First-principles data

We ran r2SCAN on ScAlO3 in C2/m (remark: doubtful: it includes the strain energy of another functional's geometry) and found that its ΔEf is -3.51 eV atom⁻¹.
When an aluminum substitutional on magnesium (Al_Mg) (site 2 of 3) in SnMgO2 in Pm (1 in 6) is calculated with r²SCAN+rVV10 (remark: doubtful: it includes the strain energy of another functional's geometry), the substitutional energy is 0.73 eV.
When the (001) anatase-type tin dioxide surface in I41/amd (5.2 Å film) is calculated with HSE06 (remark: doubtful: the step to a band edge, which was taken from another method's bands, may not hold here), the calculated band gap is 0.82 eV. Experimentally, SnO2 (P42/mnm) has a band gap of 3.7 eV (n-type).
We ran PBEsol on ordered Cd0.5Zn0.5WO4 in P2 and found that its average distance from W to its 4 nearest neighbors is 1.861 angstrom.
We ran PBE on the (010) ReTi surface in Cmmm (13.7 Å film) and found that its average nearest-neighbour interatomic distance is 2.648 angstrom, its slab thickness d between the centres of the outermost atoms is 11.58 angstrom and its closest atom–atom distance is 2.622 angstrom.
When the (010) SnCdCu2O4 surface in C2/m (8.1 Å film) is calculated with optB88-vdW (remark: doubtful: it includes the strain energy of another functional's geometry), the specific surface energy is 1.08 J/m2.
We ran optB88-vdW on ReMo3Te8 in Pmm2 and found that its density of states N(E) averaged over approximately EF ± 0.4 eV is 0.239 states/eV per atom.
We ran r2SCAN on Nb substituting for Ta in TaMoC2 in P-6m2 (11.1% Nb) and found that its density of states N(E) averaged over approximately EF ± 0.4 eV is 0.481 states/eV per atom.
When a neutral oxygen interstitial defect (O_i) in boron nitride in P-6m2 (36-atom cell) is calculated with rev-vdW-DF2, the maximum atomic displacement in the host lattice is 0.221 angstrom.
When neutral niobium on the tungsten site (Nb_W) in NbWS2Se2 in P-6m2 (24-atom cell) is calculated with PBE, the density of states N(E) averaged over approximately EF ± 0.4 eV is 0.491 states/eV per atom.
We ran LDA on a film with its surfaces parallel to the (001) planes of cobalt monosilicide (about 9 Å thick, with Pd for the outermost Co) and found that its total DOS at the Fermi energy is 0.352 states/eV per atom.
We ran PBE on Co2Zr2Mg3Ba2 in P2/m and found that its average distance from Zr to its 2 nearest neighbors is 2.500 angstrom.